First-principles data

Task: estimate the DFT-PBEsol result for Cu substituting for Ni at the (011) twin boundary in MnP-type NiSi (one solute atom per 0.66 nm²) (remark: not checked against measurements).
Answer: E$_{seg}$ at the most stable segregation site, relative to a substitutional site in bulk NiSi (negative if bound) -0.27 eV